First-principles data

According to DFT (PBEsol), a (11-20)-oriented surface of BiK2Rb (space group No. 187) (film thickness 15.4 Å) has a computed band gap of 0.00 eV.
At the HISS level, a (001)-oriented surface of scheelite NbLuO4 (space group No. 88) (film thickness 8.1 Å) shows a computed band gap of 6.12 eV.